HSE06-D3(BJ)//r2SCAN+rVV10 gives the etch step (*O)3SiF + HBr(g) → (*O)2SiBrF + *OH (HBr breaking the Si-O back bond) on amorphous SiO2 with 4.1 OH per nm² (at the Si that starts bonded to F at 1.58, O at 1.60, O at 1.61 and O at 1.63 Å, whose 1.63 Å bond breaks, 1.45 nm² cell) (remark: not checked against measurements; one patch of a glass that a learned potential made; one site of one small amorphous model; the reference surface relaxed to a lower form; the surface is metastable, as it has a lower form) an E_ads of the reactant (negative if bound) of -0.35 eV, a product energy relative to the separated reactants of -0.67 eV and a reaction energy E_rxn of product formation at the best site located, referenced to infinitely separated reactants of -0.75 eV. rev-vdW-DF2//r2SCAN+rVV10 predicts that the etch step (*O)(*Si)(*SiF)SiF + HF(g) → (*O)(*Si)SiF2 + *SiHF (HF breaking the Si-Si dimer bond; O inserted in one of its back bonds) on Si(100)-(2×1), with one F on each dimer atom (1.18 nm² cell) (remark: not checked against measurements) has an E_ads of the reactant (negative if bound) of -0.39 eV.